Calculated properties

We ran r²SCAN+rVV10 on BaGa2Br8 (P2/c, #13) and found that its Ga–Br nearest-neighbor distance is 2.34 angstrom and its Ba–Br nearest-neighbor distance is 3.30 angstrom.
When K2Ta3WO12 (R-3m, #166) is calculated with r²SCAN, the W–O nearest-neighbor distance is 1.90 angstrom, the Ta–O nearest-neighbor distance is 1.97 angstrom and the K–O nearest-neighbor distance is 3.16 angstrom.
We ran r²SCAN on MnPdAuZn (I-4m2, #119) and found that its Mn–Au nearest-neighbor distance is 2.70 angstrom, its Mn–Pd nearest-neighbor distance is 2.70 angstrom and its Pd–Zn nearest-neighbor distance is 2.70 angstrom.
We ran r²SCAN on Na2Nb3F9 (C2/m, #12) and found that its Nb–F nearest-neighbor distance is 2.06 angstrom and its Na–F nearest-neighbor distance is 2.26 angstrom.
When Tl4ZnBr6 (P4/mnc, #128) is calculated with r²SCAN+rVV10, the Zn–Br nearest-neighbor distance is 2.47 angstrom and the Tl–Br nearest-neighbor distance is 3.20 angstrom.
When La5Y3Te8 (R-3m, #166) is calculated with r²SCAN+rVV10, the Y–Te nearest-neighbor distance is 3.10 angstrom and the La–Te nearest-neighbor distance is 3.17 angstrom.
We ran r²SCAN on Y3AgIn3Ge2 (P-62m, #189) and found that its Ag–In nearest-neighbor distance is 2.84 angstrom, its In–Ge nearest-neighbor distance is 2.84 angstrom and its Y–Ag nearest-neighbor distance is 3.04 angstrom.
When TiPdPt (Pnma, #62) is calculated with r²SCAN, the Ti–Pd nearest-neighbor distance is 2.65 angstrom and the Ti–Pt nearest-neighbor distance is 2.65 angstrom.
When Y2Zn7In (P-4m2, #115) is calculated with r²SCAN, the smallest zinc–zinc separation d_min is 2.37 angstrom, the Zn–In nearest-neighbor distance is 2.63 angstrom and the Y–Zn nearest-neighbor distance is 3.18 angstrom.
When KAg2 (P63/mmc) is calculated with r²SCAN, the smallest silver–silver separation d_min is 2.87 angstrom and the K–Ag nearest-neighbor distance is 3.41 angstrom.
We ran r²SCAN+rVV10 on Cs3Sc2NpS6 (C2/m, #12) and found that its Sc–S nearest-neighbor distance is 2.64 angstrom, its Np–S nearest-neighbor distance is 2.80 angstrom and its Cs–S nearest-neighbor distance is 3.36 angstrom.
We ran r²SCAN+rVV10 on C6H4BClFIO2 (P-1, #2) and found that its H–O nearest-neighbor distance is 0.97 angstrom, its C–H nearest-neighbor distance is 1.08 angstrom, its C–F nearest-neighbor distance is 1.34 angstrom, its B–O nearest-neighbor distance is 1.35 angstrom, its smallest carbon–carbon separation d_min is 1.38 angstrom and its O–I nearest-neighbor distance is 2.08 angstrom.
When C9H6O7Sr (P-1, #2) is calculated with r²SCAN+rVV10, the H–O nearest-neighbor distance is 0.99 angstrom, the H–C nearest-neighbor distance is 1.08 angstrom, the C–O nearest-neighbor distance is 1.23 angstrom, the smallest carbon–carbon separation d_min is 1.38 angstrom and the Sr–O nearest-neighbor distance is 2.50 angstrom.
We ran r²SCAN on Sc6Pb5 (Ibam) and found that its Sc–Pb nearest-neighbor distance is 2.87 angstrom.
We ran r²SCAN+rVV10 on C10H12N4O (P2/c, #13) and found that its H–O nearest-neighbor distance is 0.99 angstrom, its H–N nearest-neighbor distance is 1.03 angstrom, its C–H nearest-neighbor distance is 1.08 angstrom and its C–N nearest-neighbor distance is 1.30 angstrom.
When CsHgVCl6 (C2, #5) is calculated with r²SCAN+U+rVV10, the V–Cl nearest-neighbor distance is 2.37 angstrom, the Hg–Cl nearest-neighbor distance is 2.64 angstrom and the Cs–Cl nearest-neighbor distance is 3.41 angstrom.